crystal; space group; system; method; remark; result
Co2NiCu; P3m1; -; HSE06; doubtful: it includes the strain energy of another functional's geometry; formation enthalpy 0.04 eV/atom
orthorhombic BeSiN2; Pna21; (010) surface, 5.7 Å film; rSCAN; -; E_vac − E_VBM 6.91 eV
HfTaCN; P3m1; (11-20) surface, 9.3 Å film; EV93; -; density of states within about 0.2 eV of the Fermi energy 0.465 states/eV per atom
SrMg3Cu(110); P21/m; 8.1 Å thick film; r²SCAN; -; density of states within about 0.2 eV of the Fermi energy 0.588 states/eV per atom
AuAsO4(100); I-4; 12.1 Å thick film; HSE06; -; "⟨d_NN⟩ 1.744 angstrom; slab thickness d between the centres of the outermost atoms 10.90 angstrom; min. internuclear distance 1.687 angstrom"
Y2Pt2Sn(100); P4/mbm; 11.4 Å thick film; HSE06; -; WF 3.06 eV
Hf2Ni3Cu4; C2/m; -; SG4; -; density of states within about 0.2 eV of the Fermi energy 0.457 states/eV per atom
NaLiCuAs; Ama2; -; PBEsol; doubtful: the gap is so narrow that the bands may be inverted; electron effective mass 0.34 m_e
Co4Ni3(100); Immm; 6.1 Å thick film; r2SCAN+rVV10; doubtful: it includes the strain energy of another functional's geometry; γ_surf 2.85 J m-2
NaY2AgSe4; P2/m; Mg substituting for Ag (Mg(Ag)), 1/4 substitution; r²SCAN; -; "unit-cell parameter a 7.115 angstrom; b-axis lattice constant 4.111 angstrom; c 7.098 angstrom; average nearest-neighbor distance at the 6-coordinate dopant site 2.835 angstrom; per-atom volume change ΔV/V_0 -1.456 %"
Mg2CdHgSe4(010); Cm; 6.4 Å thick film; LDA; -; EA 4.31 eV
Ti3CN2; P4/nmm; (100) surface, 7.5 Å film; r²SCAN; -; "⟨d_NN⟩ 2.033 angstrom; slab thickness d between the centres of the outermost atoms 6.127 angstrom; min. internuclear distance 1.976 angstrom"